Simulation summary

amorphous Si₃N₄ film surface with NH₂ and NH site densities of 4.3 and 4.3 nm⁻², respectively, reaction Mo(CO)6 → Mo(CO)5* + CO at a full inhibitor layer of hexafluoroacetylacetone (enol) (bound by Hhfac + NH2* → C5HO2F6* + NH3; 1.7 per nm²), 1.16 nm² surface unit cell, gas-phase pressure of 10 Pa; transition-state theory on HSE06-D3(BJ)//r2SCAN+rVV10 (remark: not checked against measurements; its edge-sharing tetrahedra may be unusually reactive; one patch of a glass that a learned potential made; the slab has a lower form; with estimated vibrations); decadic logarithm of the rate coefficient in s⁻¹ for reaction out of the adsorbed state at 250 °C -7.5
α-cristobalite SiO₂(101) surface with 4.9 NH₂ groups per nm², reaction aniline → NHPh* + H* (by N-H scission, opening one of the surface's Si-O bonds), 1.63 nm² surface unit cell, gas-phase pressure of 10 Pa; transition-state theory on optB88-vdW//r2SCAN+rVV10 (remark: r2SCAN+rVV10 missed its lab check on sticking probabilities; the slab has a lower form; the surface is metastable, as it has a lower form; with estimated vibrations); decadic logarithm of the rate coefficient in s⁻¹ for reaction out of the adsorbed state at 250 °C -8.5